Calculated properties

| Crystal | Symmetry | Case | Functional | Remark | Result |
|---|---|---|---|---|---|
| TiO2 (rutile) | - | (110) film clamped to the lattice of RhO2, space group Cmm2 | PBEsol | not checked against measurements | strain energy with respect to the stress-free structure 70.7 meV per formula unit; average in-plane stress (tensile positive) 2.3 GPa; strain applied to the film plane via the basal-plane lattice parameter (tension positive) -2.74 %; film in-plane strain set through cell parameter c (positive in tension) 4.78 % |
| O vacancy holding one H in amorphous In-Zn oxide (In:Zn = 5:1) | - | - | HSE06 (relaxed in HSE06) | a learned potential made the glass; not checked against measurements | standard deviation over sites of the reaction energy per H for filling the vacancy from H2 gas, charge state +2 empty and +1 filled, Fermi level at the CBM 0.51 eV; standard deviation over sites of the reaction energy per H for filling the vacancy from H2 gas, charge state 0 empty and +1 filled, Fermi level at the CBM 0.60 eV |
| amorphous oxide of In and Zn in the atomic ratio 1:1 | - | Zn atom (neighbours O at 1.86, 1.93 and 2.12 Å; nearest metal In at 2.89 Å; 1.92 Å from the defect) at an O vacancy (charge +1; the missing O was bonded to 2 In and 2 Zn; nearest metals Zn at 1.9 Å, In at 2.0 Å, In at 2.1 Å, Zn at 2.3 Å and Zn at 3.1 Å) | HSE06 on r2SCAN geometries | a learned potential made the glass; it may ionize in a larger cell; this form is never the stable one in HSE06 | s-channel spin population in the atom's projector augmented-wave sphere 0.027 electrons; p-orbital spin population in the atom's PAW sphere 0.034 electrons; d spin density integrated over the atom's PAW sphere 0.011 electrons |
| amorphous In-Ga-Zn oxide (In:Ga:Zn = 1:2:1) | - | O atom (bonded to 1 In, 1 Ga and 2 Zn; 3.08 Å from the defect) at interstitial H (charge -1; as H on metal; nearest metals Zn at 1.6 Å, In at 1.9 Å, Ga at 2.8 Å, In at 2.9 Å and In at 2.9 Å) | r2SCAN | such values missed their lab check; a learned potential made the glass; usually not the lowest form at this charge | nuclear quadrupole coupling constant C_Q of ¹⁷O -2.90 MHz; electric field gradient asymmetry parameter 0.69 |
| substitutional N on the O site in amorphous In-Zn-O (In:Zn = 1:2) | - | O site originally coordinated by Zn (1.96 Å) and three In (2.22, 2.23 and 2.26 Å) | HSE06 | a learned potential made the glass; not checked against measurements, and a related check on crystals missed; the RPA puts such levels lower in energy; one site in one model | charge-state transition level (+1/-1) under the CBM 0.87 eV |
| gaseous Zn(OH)(dmap)⁻ | - | doublet, anion of: (1-dimethylamino-2-propoxo)(hydroxo)zinc | ωB97X-D3(BJ) | the ion is at best metastable | E_ZPE 5.011 eV |
| OH-terminated amorphous SiO2 (4.1 OH nm⁻²) | - | reaction Ru(dmbd)(CO)3 → Ru(dmbd)(CO)2* + CO (Ru(dmbd)(CO)3 = tricarbonyl(2,3-dimethylbutadiene)ruthenium) at a full inhibitor layer of bis(dimethylamino)dimethylsilane (bound by SiMe2(NMe2)2 + H* → SiC4H12N* + C2H7N; 2.1 per nm²), 1.45 nm² supercell, gas pressure 10 Pa | transition-state theory on HSE06-D3(BJ)//r2SCAN+rVV10 | not checked against measurements; one patch of a glass that a learned potential made; the slab has a lower form; with estimated vibrations | log10 of the net turnover frequency in s⁻¹ at 150 °C, neglecting competing reactions -23.6; log10 of the net turnover frequency in s⁻¹ at 250 °C, neglecting competing reactions -19.8; log10 of the net turnover frequency in s⁻¹ at 350 °C, neglecting competing reactions -17.1 |
| VOF2⁻(g) → VOF⁻(g) + F(g) | - | - | ωB97M-V//ωB97X-D3(BJ) | not checked against measurements | dissociation energy D_0 6.22 eV |
| In-doped layered hexagonal AlN (8.33% of cation sites, layers held flat) | - | epitaxially strained to the (0001) plane of the wurtzite phase at 0% biaxial strain, single Al44In4N48 SQS | r2SCAN+rVV10 | - | V per cation 19.29 Å^3; c/a 1.441; average in-plane stress (positive = tensile, negative = compressive) -32.6 GPa |
| rhombohedral Au7K4Ge2 | R-3m | r²SCAN geometry | HSE06 + Boltzmann transport with a constant mean free path | not checked against measurements | orbital contribution to the transverse MR ratio (3-axis avg., B·λ = 100 T·nm) 1.8 %; orbital contribution to the transverse MR ratio (3-axis avg., B·λ = 1000 T·nm) 42 %; longitudinal orbital MR (three-axis average, field × mean free path = 100 T nm) 1.1 %; longitudinal orbital MR (three-axis average, field × mean free path = 1000 T nm) 32 % |
| β-trisilicon tetranitride | - | interstitial Mn | r2SCAN with HSE06 band edges | a lower state may be missing; a charge may not be stable; the carriers may be the host's own | lowest charge state that is stable -4 e |
| reaction OH* → H* + O* on Si-terminated ZrSi2(021) (axes c < a < b) | - | - | rev-vdW-DF2 | - | d(O–H) at the transition state for the bond being cleaved 1.27 Å; magnitude of the imaginary vibrational wavenumber at the saddle point, slab kept rigid 1427 cm⁻¹; net QTAIM charge on the adsorbate in the transition state -1.14 e; ΔZPE‡ (forward) -0.17 eV |
| amorphous oxide of In and Zn in the atomic ratio 2:1 | - | O atom (bonded to 3 In and 1 Zn; 3.73 Å from the defect) at interstitial H (charge +1; as a hydroxyl; nearest metals Zn at 2.7 Å, In at 2.7 Å, In at 2.9 Å, Zn at 3.0 Å and In at 3.2 Å) | LAK on r2SCAN geometries | such values missed their lab check; a learned potential made the glass; the sign means little, as η is near 1 | nuclear quadrupole coupling constant C_Q of ¹⁷O -2.24 MHz |
| amorphous InGaZnO4 (6.9 OH/nm²) | - | etch step *Zn + *OH + HF(g) + H2O(g) → *Zn-F + H2O(g) + H2O(g) (HF turning OH into H2O, with H2O as the proton's relay, with its F going to Zn), 1.16 nm² supercell | r2SCAN+rVV10 | one patch of a glass that a learned potential made; the surface is metastable, as it has a lower form | length of the Zn–F bond formed in the reaction, in the product geometry 1.96 Å |
| otherwise H-covered 4H-SiC(11-20) | - | band of the Si-H stretch of SiH bonded to three C (mixed with the Si-H stretch of SiH3 bonded to C; the lower in wavenumber of 2 such; 2 modes per cell) at the reacting site after the step SiH4(g) → SiH3* + H* (at two bonded surface atoms (bare Si and bare C)), 1.1 nm² cell | r2SCAN+rVV10 | not checked against measurements; the product may have lower forms | surface-normal component of the infrared intensity per cell 6.3 km/mol |
| near-interface V_N, Si3N4 on the polar faces of Al0.25Ga0.75N | - | depth 1.8 Å in a-Si3N4 from interface 2 with the N face (000-1) of Al0.25Ga0.75N, site with 3 Si neighbours | r2SCAN | one site in one model; a metastable level in HSE06; the glass itself may hold the carrier; the carrier is trapped on other atoms nearby; the same calculation in HSE06 missed its lab check | Fermi level position above the Al0.25Ga0.75N VBM where the stable charge state changes between +1 and 0 2.63 eV |
| single N-for-O substitution in an amorphous oxide with cation composition In:Ga:Zn = 1:1:2 | - | oxygen position formerly bound to gallium (1.88 Å) and zinc (2.02, 2.07, 2.08 Å), electron chemical potential at the CBM, atomic references ½N2 and ½O2 | r2SCAN | a learned potential made the glass; not checked against measurements, and a related check on crystals missed; one site in one model; may include the glass's own relaxation; includes a lasting rearrangement of the glass | E^f (q = -1) 3.30 eV |
| SiF2⁻(g) → SiF(g) + F⁻(g) | - | - | ωB97M-V//ωB97X-D3(BJ) | not checked against measurements | dissociation energy D_0 3.53 eV |
| OH-terminated amorphous HfO2 (6.7 OH nm⁻²) | - | reaction O-H* + HfI4 → O-HfI3* + HI at a full inhibitor layer of bis(dimethylamino)dimethylsilane (bound by SiMe2(NMe2)2 + H* → SiC4H12N* + C2H7N; 1.7 per nm²), less one molecule per cell,, 1.19 nm² supercell, gas pressure 10 Pa | transition-state theory on optB88-vdW//r2SCAN+rVV10 | not checked against measurements; from a constrained structure, not a true saddle; one patch of a glass that a learned potential made; the top may be a constrained point on the way into the layer; with estimated vibrations | Arrhenius activation energy for reaction from the adsorbed state (250 °C) 0.35 eV; log10 k_fwd (k_fwd in s⁻¹, adsorbed reactant) at 250 °C 10.1; log10 of the fraction of impinging molecules that react at 250 °C 0.0 |
| cleavage of iodine from surface-bound SiF3I, with SiF3 and I both staying adsorbed, on tetragonal WSi2(112) terminated by silicon | - | - | r2SCAN+rVV10//rev-vdW-DF2 | the same calculation in rev-vdW-DF2 missed its lab check | transition-state energy relative to the adsorbed reactant 0.36 eV; E_TS relative to the gas-phase reactant -0.05 eV |
| gaseous La(SiH3)Cl2 | - | - | PBE0-D3(BJ) | - | magnitude of the dipole moment 4.92 D; E(HOMO) -6.45 eV; theoretical E_gap (HOMO-LUMO) 3.92 eV; ZPE 63.9 kJ mol⁻¹; absolute entropy at 298 K (standard state) 399 J/(mol K); strongest IR band position (harmonic) 836 cm⁻¹ |
| Nb(110) with 4.9 Cl per nm² on its terrace | - | etch step *NbCl2 + *Cl → NbCl3(g) (the Nb is an adatom, and takes Cl from the terrace), 1.23 nm² cell | transition-state theory on RPBE//r2SCAN+rVV10 | not checked against measurements; the products lie above the transition state; the saddle may be that of another motion | log10 of the rate constant for crossing the barrier (in s⁻¹) at 25 °C 4.7; log10 of the rate constant for crossing the barrier (in s⁻¹) at 250 °C 8.2; log10 of the rate constant for crossing the barrier (in s⁻¹) at 600 °C 10.0 |
| Ge–Si bond oxidation in Ge(SiH3)(OH)2-SiH3 (SiGe cluster model) by aqueous H2O2 | - | explicit solvation by 3 extra waters, 1 molar etchant, oxidation in more than one elementary step | ωB97M-V/SMD//B3LYP-D4 | this method missed its lab check | G(product complex) − G(separated reactants) at 25 °C -441.3 kJ mol⁻¹ |
| gas-phase bond fission N2H4 → 2 NH2 | - | parent molecule: hydrazine | ωB97M-V//ωB97X-D3(BJ) | not checked against measurements | bond dissociation energy (BDE) at 0 K 2.78 eV |
| gaseous InCl2(OtBu) | - | name: (tert-butoxo)dichloroindium | PBE0-D3(BJ)//ωB97X-D3(BJ) | not checked against measurements; the ion is at best metastable | AIE 9.01 eV |
| gas-phase reaction Se(OEt)2 + H2O → Se(OH)(OEt) + EtOH | - | - | transition-state theory on ωB97M-V//PBE0-D3(BJ) | not checked against measurements; the barrier from the reactants' complex may be much higher | log10 of the pseudo-first-order rate constant in s⁻¹ at 100 Pa of co-reactant and 200 °C -11.4; log10 of the pseudo-first-order rate constant in s⁻¹ at 100 Pa of co-reactant and 300 °C -9.0; log10 of the pseudo-first-order rate constant in s⁻¹ at 100 Pa of co-reactant and 400 °C -7.3 |
| reaction Al(N(CH3)2)2(dmap)* → Al(N(CH3)2)(dmap)* + N(CH3)2* on Al/Ni-terminated NiAl(110) | - | dmap: 1-dimethylamino-2-propoxide | rev-vdW-DF2 | this method missed its lab check | transition-state energy relative to the adsorbed reactant 0.51 eV; E_TS relative to the gas-phase reactant -2.01 eV |
| gas-phase reaction W(NH2)5 → W(NH2)4 + NH2 | - | - | PBE0-D3(BJ) | - | R(W-N_LG) in the reactant, LG = leaving group 1.983 Å; Σ(Wiberg-Mayer bond orders) to the leaving ligand 0.93; relaxed force constant of the dissociating bond 326 N/m; total Bader charge of the departing ligand in the reactant complex -0.52 e; vertical electronic dissociation energy (unrelaxed fragments) 431 kJ mol⁻¹ |
| SiF4* → SiF3* + F* on Co/Si-terminated CoSi(100) | - | - | rev-vdW-DF2 | this method missed its lab check; DFT didn't follow the whole path | transition-state energy relative to the adsorbed reactant 0.86 eV; E_TS relative to the gas-phase reactant 0.62 eV |
| gaseous Rh(EtCp) | - | name: (ethylcyclopentadienyl)rhodium | B2GP-PLYP-D3(BJ)//ωB97X-D3(BJ) | not checked against measurements | AIE 6.13 eV; EA_vert 0.60 eV; EA_adiab 0.63 eV; vertical photodetachment energy of the anion 0.68 eV |
| gaseous AlH(iBu) | - | name: hydrido(isobutyl)aluminium | ωB97M-V//ωB97X-D3(BJ) | - | energy change of the cation on relaxation from the neutral geometry -1.02 eV; energy of the optimised anion relative to the vertically formed anion -0.38 eV |
| wurtzite GaN with Ti on 18.8% of the cation sites and compensating vacancies on 6.25% of the cation sites | - | stress-free, one quasi-random Ga36Ti9N48 cell | r2SCAN+rVV10 | not checked against measurements | static dielectric constant in the c-plane, strain-clamped 10.56; clamped static relative permittivity along the c axis 12.66 |